Computed values

| formula | symmetry | system | theory | remark | valence band maximum below the vacuum level [eV] |
|---|---|---|---|---|---|
| ordered Rb0.5Li0.5Br | Immm | (100) slab, 8.5 Å thick layer | r²SCAN+D3(BJ) | - | 6.2 |
| Hf3S2SeTe3 | - | neutral V_Se center in a sheet, supercell of 36 atoms | HSE12 | doubtful: the k-mesh, or the interpolation on it, may be too coarse | 4.5 |
| CsAsF4 | C2 | (100) slab, 11.4 Å thick layer | HSE06 | - | 7.7 |
| YRuO4 | P21/c | (001) slab, 7.2 Å thick layer | HSE06 | - | 5.0 |